| compound | case | method | remark | ΔE vs. polar Pca21 film [meV per formula unit] |
|---|---|---|---|---|
| t-Hf0.5Zr0.5O2:Y (P42/nmc) with 6.25% Y on the cation sublattice and 1.56% charge-compensating V_O on the O sublattice | clamped to the polar phase's (001) plane at -2% biaxial strain, in its own lowest orientation, one quasi-random Hf15Zr15Y2O63 cell | r2SCAN | the same calculation in r2SCAN+rVV10 missed its lab check | 16.4 |
| antipolar orthorhombic (Pbca) HfO2 with Ba on 3.12% of the cation sites and compensating vacancies on 1.56% of the O sites | clamped to the polar phase's (001) plane at +2% biaxial strain, in its own lowest orientation, one quasi-random Hf31BaO63 cell | HSE06 on r2SCAN+rVV10 geometries | not checked against measurements | -21.7 |
| antipolar orthorhombic (Pbca) HfO2 with Si on 6.25% of the cation sites | clamped to the polar phase's (111) plane at -1% biaxial strain, in its own lowest orientation, one quasi-random Hf30Si2O64 cell | HSE06 on r2SCAN+rVV10 geometries | not checked against measurements | 20.9 |
| t-HfO2:Al (P42/nmc) with 6.25% Al on the cation sublattice and 1.56% charge-compensating V_O on the O sublattice | clamped to the polar phase's (111) plane at -2% biaxial strain, in its own lowest orientation, one quasi-random Hf30Al2O63 cell | r2SCAN+rVV10 | this method missed its lab check; the polar phase is strongly distorted; the tetragonal cell is distorted, and is tetragonal only on average | 2.1 |
| ZrO2 (Pca2₁) doped with Ti at 6.25% of the cation sublattice | clamped to the polar phase's (111) plane at +3% biaxial strain, in its own lowest orientation, one quasi-random Zr30Ti2O64 cell | LDA | not checked against measurements; the polar phase is strongly distorted; the best-oriented polar phase is strongly distorted | 0.0 |
| HfO2:Mg (Pca2₁, 3.12% cation-site substitution, 1.56% of O sites vacant for charge balance) | clamped to the polar phase's (111) plane at +3% biaxial strain, in its own lowest orientation, one quasi-random Hf31MgO63 cell | LDA | not checked against measurements | 0.0 |
| t-Hf0.5Zr0.5O2:Ga (P42/nmc) with 6.25% Ga on the cation sublattice and 1.56% charge-compensating V_O on the O sublattice | clamped to the polar phase's (111) plane at +1% biaxial strain, in its own lowest orientation, one quasi-random Hf15Zr15Ga2O63 cell | LDA | the same calculation in r2SCAN+rVV10 missed its lab check; the tetragonal cell is distorted, and is tetragonal only on average | 4.8 |
| HfO2:Ca (Pca2₁, 3.12% cation-site substitution, 1.56% of O sites vacant for charge balance) | clamped to the polar phase's (001) plane at -1% biaxial strain, in its own lowest orientation, one quasi-random Hf31CaO63 cell | HSE06 on r2SCAN+rVV10 geometries | not checked against measurements | 0.0 |